Compound & System & Method & Remark & Bader partial charge on the reacting W atom in the transition-state structure [e] & Bader partial charge on the reacting Ta atom in the transition-state structure [e] & Bader partial charge on the reacting N atom in the transition-state structure [e] \\
\hline
bare W(110) surface & reaction Ta(NtBu)(NMe2)3 → Ta(NtBu)(NMe2)2* + NMe2* (Ta(NtBu)(NMe2)3 = (tert-butylimido)tris(dimethylamido)tantalum) at a full inhibitor layer of aniline (bound by aniline → C6H6N* + ½ H2; 2.0 per nm²), less one molecule per cell,, 1.48 nm² surface unit cell & r2SCAN+rVV10 & an unconfirmed saddle & -0.10 & 2.21 & -1.21 \\